{"compound": "1H-CaAlSi", "space_group": "P-6m2", "method": "GGA-PBE", "volume [Å^3/atom]": 22.3}
{"compound": "Cu2InGaO4", "space_group": "P-3m1", "system": "-1.2% biaxial strain in the (0001) plane", "method": "MACE-MPA-0 (machine-learned potential)", "volume [Å^3/atom]": 12.7}
{"compound": "tetragonal Sc2YLaO6", "space_group": "P4/mmm, no. 123", "method": "MACE-MPA-0 (machine-learned potential)", "volume [Å^3/atom]": 13.2}
{"compound": "trigonal Sn3TiS5Se3", "space_group": "P3m1, no. 156", "system": "[1-100] axis strained uniaxially by +2.4%", "method": "PBE+D3(BJ)", "volume [Å^3/atom]": 22.9}